According to PBE+U, Li4V3Cr5O16 [Cm] has a total magnetic moment per atom of 0.61 μB per atom. At the DFT (r2SCAN) level, monoclinic Mn2SeTe [P2/m, #10] (uniaxial [001] strain of -3%) shows a maximum local spin moment of 4.356 μB, a strain energy of 7.126 meV/atom and a longitudinal stress in uniaxial tension (+) or compression (−) of -3.581 GPa. At the DFT (PBEsol) level, monoclinic Mg5AgAuZn5 [Pm, #6] ((010) in-plane biaxial strain of -1.5%) (remark: doubtful: the average over energy may be far from the value at the Fermi level itself, and can even change the other way) shows a density of states N(E) averaged over approximately EF ± 0.4 eV of 0.337 states/eV per atom. According to PET-MAD-S 1.6 (machine-learned potential), monoclinic Pd2Ni2AuIn5 [Pm, #6] ((001) in-plane biaxial strain of -1%) has an atomic volume of 18.4 Å3/atom. Experiment gives unstrained SiO2 (β-quartz, P6222) a = 4.999, c = 5.459 Å and a density of 2533 kg/m³ (high-temperature phase). According to DFT (PBE), SiO2 [P6222] (+2% uniaxial strain along [11-20]) has a c lattice constant of 5.530 angstrom, a mass density of 2.355 g/cm^3, a mean NN distance of 1.625 angstrom, a shortest Si nearest-neighbour distance of 1.624 angstrom, a distance from Si to its farthest first-shell neighbor of 1.629 angstrom and a mean lateral strain ε_lat of -0.653 %. At the HSE03 level, a sheet of Ge2PBr (-1% biaxial strain in its plane) shows a calculated band gap of 1.40 eV. At the MACE-MPA-0 (machine-learned potential) level, rhombohedral KScO2 [R-3m, #166] ((0001) in-plane biaxial strain of -1.6%) shows a strain energy of 6.520 meV/atom and an average of the two in-plane principal stresses (tension taken as positive) of -4.718 GPa. According to DFT (PBEsol), cubic FeSi [Fm-3m, #225] (remark: not the ground state) has an atomic volume of 12.5 Å3/atom.